HCOOH(ads) → CHOH(ads) + O(ads) on Ru(0001) at a F precoverage of 11.8 nm⁻², slab cell with a surface area of 1.02 nm²
functional: harmonic transition-state theory on RPBE//rev-vdW-DF2
lg(k_fwd/s⁻¹) at 200 °C: -11.9
lg(k_fwd/s⁻¹) at 300 °C: -7.8
lg(k_fwd/s⁻¹) at 400 °C: -4.9
300 °C reverse rate constant per site at unit coverages, log10(k/s⁻¹): 8.8
log10(reaction probability per collision from the gas) at 300 °C, site blocking by the layer ignored: -21.1

non-crystalline Ga-Zn oxide of metal composition Ga:Zn = 1:2, Ga atom (neighbours O at 1.80, 1.84, 1.85 and 1.85 Å; nearest metal Ga at 3.09 Å), sample 7, generated by quenching, no defect introduced
functional: DFT-r2SCAN
remark: not checked against measurements; a learned potential made the glass
Ga 1s BE shift (initial state only) vs. mean Ga BE of the defect-free film: -0.13 eV

clean monoclinic HfO2(-111) surface, band of the rock of CH3 bonded to N (mixed with the antisymmetric N-C stretch of CH3 bonded to N; the lower in wavenumber of 2 such; 3 modes per cell) at the reacting site after the step SiMe3(NMe2) → SiMe3* + NMe2*, 1.3 nm² per periodic cell
functional: DFT-PBEsol
remark: not checked against measurements; the product may have lower forms
IR intensity per cell with the field normal to the surface: 3.0 km/mol

orthorhombic Sb2Se3 (space group Pnma), Ti_Sb defect, at the 4c position, 5 × Se at ⟨d⟩ = 2.84 Å
functional: DFT-HSE06
remark: a lower state may be missing; less sure for a partly filled d or f shell; this method missed its lab check
(+1/0) donor level above the valence band: 0.88 eV
(+1/0) donor level below the conduction band: 0.56 eV

amorphous indium gallium zinc oxide with an atomic ratio of In:Ga:Zn = 3:2:1, In atom (neighbours O at 2.10, 2.10, 2.15, 2.17 and 2.43 Å; H at 1.87 Å; nearest metal In at 3.12 Å; 1.87 Å from the defect) at an O vacancy holding one H (charge -1; as H on metal; the missing O was bonded to 3 In; nearest metals In at 1.9 Å, In at 2.0 Å, In at 2.4 Å, In at 3.0 Å and Ga at 3.5 Å)
functional: DFT-r2SCAN
remark: not checked against measurements; a learned potential made the glass; metals trap two of the electrons, and in HSE06 such forms are almost never as stable as charge +1; without the cell's charged background, about 0.2 eV higher per unit of positive charge; with the core hole its sign may differ
In 1s BE shift (initial state only) vs. mean In BE of the defect-free film: -0.26 eV
initial-state contribution to the In 1s binding energy shift, referenced to the same atom with no defect present: -0.45 eV

HCOOH* → COOH* + H* on Cp-precovered Ir(111) (1.9 Cp/nm²), slab cell with a surface area of 1.61 nm²
functional: rev-vdW-DF2
remark: this method missed its lab check on clean surfaces' barriers; the layer has a lower arrangement that the search missed; any barrier to entering the layer is left out
apparent activation barrier, referenced to the gas-phase reactant: -0.12 eV

bare TiN(100), reaction SiH2I2 → SiH2I* + I* (dissociative adsorption), 1.16 nm² cell
functional: rev-vdW-DF2//r²SCAN+rVV10
remark: r2SCAN+rVV10 missed its lab check on barriers; a barrierless path may exist; its electronic state is in doubt
E_a (relative to the adsorbed state): 0.09 eV
apparent activation energy (TS relative to the separated reactants): -2.10 eV
backward reaction barrier: 0.05 eV

the reaction Cu(Cp)* → Cu(cyclo[CCHCHCHCH])* + H* on Al/Cu-terminated η2-CuAl(001) (axes b < c < a)
functional: RPBE//rev-vdW-DF2
remark: this method puts whole depositions too far uphill
reaction energy for separately adsorbed reactants and products: 0.35 eV

Ge(100)-(2×1), with one OH and one H on each dimer, and every OH on the same side of the row, surface Ge atom (bonded to H and 3 Ge; 1.6 Å below the adsorbate-free surface's top heavy atom) beside reacted SiH2I2 (split into H3IO2Si (with H2O2 from the slab, with no bond to the surface), H (on Ge) and I (on Ge)), coverage 0.78 per nm²
functional: HSE06 ΔSCF on r²SCAN+rVV10 geometries
remark: its lab check passed, but had no case like this; a 3p hole stands in for the 3d one; other products may be lower
Ge 3d5/2 core ionization energy (relative to the vacuum level of the surface with no adsorbate, calibrated using one experimental peak): 34.03 eV
Ge 3d5/2 binding energy shift relative to the substrate peak: 0.08 eV

reaction W((CH3)3CN)2(N(CH3)2)2(g) + 2 Zn(C2H5)2(g) → W(s) + 2 Zn(g) + 2 CH3C(CH2)CH3(g) + 4 C2H4(g) + 4 HCN(g) + 7 H2(g)
functional: ωB97M-V with measured sublimation enthalpies
remark: this method missed its lab check
enthalpy of reaction at 298 K: 11.00 eV

GaP (space group F-43m), oxygen on a phosphorus site at a coherent twin boundary (CTB) on (111), rotational twin, charge state +1
functional: r²SCAN (VASP)
remark: not checked against measurements; uncertain by about 0.005 eV from the potential step across the fault
dopant segregation energy at the site closest to the fault plane, taken from the side of the polar fault with the lower dopant energy, negative values meaning segregation is favored: -0.033 eV

wurtzite AlN (space group P63mc), Hf_Al–V_N complex, N↑ − N↓ equivalent to 2 μB at q = 0 and 1 μB at q = -1
functional: DD-r²SCAN
(0/-1) acceptor level above the valence band: 4.88 eV
(0/-1) acceptor level below the conduction band: 1.77 eV

amorphous indium gallium zinc oxide with an atomic ratio of In:Ga:Zn = 5:1:6, O atom (neighbours Zn at 2.00 Å (which has 5 O), In at 2.11 Å (6 O), In at 2.15 Å (5 O), In at 2.28 Å (6 O)), non-defective cell, melt-quench realization 5, spectrum broadened by 1 eV, photon energies calibrated using the experimental ZnO peak
functional: LAK with a full core hole on r²SCAN geometries
remark: such values missed their lab check; a learned potential made the glass
oxygen K-edge XAS onset (0.25 Mb cross-section threshold): 531.78 eV
absorption-weighted mean photon energy ⟨E⟩ at the O K edge from 528 to 548 eV: 538.68 eV
O K-edge XAS peak position (1st of 3 peaks): 533.7 eV
energy position of oxygen K-edge XANES peak 2 of 3: 538.6 eV
O K-edge absorption peak energy (3rd of 3 peaks): 544.3 eV

HCOOH* → CHOH* + O* on EtCp-precovered Mo(110) (2.3 EtCp/nm²), slab cell with a surface area of 1.75 nm²
functional: r²SCAN+rVV10//rev-vdW-DF2
remark: the same calculation in rev-vdW-DF2 missed its lab check on clean surfaces' barriers; the clean surface's cell may differ in width
ΔE_TS relative to the clean surface (gas-phase reference for both): 0.54 eV

m-ZrO2, Nb_Zr defect, charge 0, spin 1/2, about C1 symmetry, nucleus: Zr with 7 O at 2.04 to 2.28 Å, 3.32 Å from the atom with the most spin
functional: DD-PBE0 on HSE06 geometries
remark: not checked against measurements
quadrupolar coupling constant of ⁹¹Zr: -22.9 MHz

bare bixbyite In2O3(111), reaction InCl3(N2H4)* + N2H4(g) → InCl3(N2H4)2* at a top In atom (originally bonded to 5 O), 1.78 nm² cell
functional: r²SCAN+rVV10
remark: not checked against measurements; a state may be metastable
ligand uptake energy (negative = exothermic): -1.68 eV

reaction of the F⁻ anion with SiF3–OSi(OH)3 (model compound for SiO2) that cleaves the Si–O linkage in water, 1 M etchant, 6 more waters treated explicitly, associative channel, distinct from the lowest-lying path found
functional: ωB97M-V/SMD//B3LYP-D4
remark: this method missed its lab check
ΔG‡(25 °C, largest rise from reactants or any earlier minimum): 30.0 kJ mol⁻¹

amorphous In-Ga oxide (In:Ga = 3:1), In atom (bonded to 4 O; 3.26 Å from the defect) at an O vacancy holding two H (charge +2; as one H on metal and a hydroxyl; the missing O was bonded to 2 In and 2 Ga; nearest metals Ga at 1.8 Å, In at 2.4 Å, Ga at 2.4 Å, In at 2.4 Å and Ga at 3.4 Å)
functional: DFT-r2SCAN
remark: such values missed their lab check, which had only other elements; a learned potential made the glass
¹¹⁵In NQCC (C_Q): 158 MHz
quadrupolar asymmetry: 0.89

ZrHfO4 (space group Pc), Ta_Hf–V_O complex, polar orthorhombic phase, Hf and Zr in alternate (001) planes, charge -2, spin 1/2, on the O site with 1 Hf and 2 Zr at a mean 2.11 Å, about C1 symmetry, nucleus: O with 2 Zr at 2.03 to 2.16 Å and 1 Hf at 2.09 Å, 3.61 Å from the atom with the most spin
functional: PBEsol on HSE06 geometries
Fermi contact hyperfine coupling a_iso of ¹⁷O: -6.08 MHz
anisotropic part b of the ¹⁷O hyperfine interaction (A∥ = a_iso + 2b): -2.33 MHz
Voronoi atomic spin population ρ: 0.027 electrons

ZrCl4 on the α-cristobalite SiO2(101) facet with 4.9 NH2 moieties per nm², coverage 0.61 × 10¹⁴ cm⁻², molecular state
functional: r²SCAN+rVV10
remark: the surface is metastable, as it has a lower form
closest bonding distance of adsorbate Zr to surface O: 2.61 Å
closest bonding distance of adsorbate Zr to surface N: 2.38 Å
shortest donor-H-to-acceptor distance in N-H···Cl hydrogen bonds from the surface: 2.60 Å
maximum adsorption-induced Zr–Cl bond length change: 0.090 Å

β-Si3N4(0001) with 6.0 NH2 and 6.0 NH per nm², band of the Si-N stretch of NH bonded to Hf and Si (one mode per cell) at the reacting site after the step N-H* + Hf(NMe2)4 → N-Hf(NMe2)3* + HNMe2, 1.5 nm² cell
functional: r²SCAN+rVV10
remark: the product may have lower forms
mean length of the bonds involved in the stretch: 1.701 Å
longitudinal interatomic force constant (Cartesian IFC) of the bond: 21.3 eV/Å²
weight of the assigned motion in the band: 55 %

gaseous trimethylphosphine (PMe3), P atom (bonded to 3 C), one molecule in free space
functional: all-electron r²SCAN ΔSCF on r²SCAN+rVV10 geometries
ΔBE(P 2p3/2) vs. gas-phase PH3 (reference P bonded to 3 H): -1.22 eV

reaction Mo((CH3)3CN)2(N(CH3)2)2* → Mo((CH3)3CN)2(CH3NCH2)(N(CH3)2)* + H* on Si-terminated tetragonal MoSi2(112) precovered with 1.8 (CH3)3CN per nm², slab cell with a surface area of 1.65 nm²
functional: harmonic transition-state theory on rev-vdW-DF2
remark: this method missed its lab check on clean surfaces' barriers; the barrier may be far too high, as the path may not begin at the reactant's lowest pose; the surface itself rearranges; only an estimate, as no saddle converged; may be too fast, as any rise to the separated fragments isn't counted
log10(reaction probability per collision from the gas) at 300 °C, site blocking by the layer ignored: -6.3

monoclinic P21/c HfO2 with 6.25% cation-site Y doping and 1.56% of O sites vacant for charge compensation, in-plane lattice fixed to the polar phase's (001) plane at -3% biaxial strain, most stable orientation of this phase, one Hf30Y2O63 special quasirandom structure
functional: DFT (LDA)
remark: not checked against measurements
film energy relative to the polar orthorhombic phase (Pca2_1) film: -24.9 meV per formula unit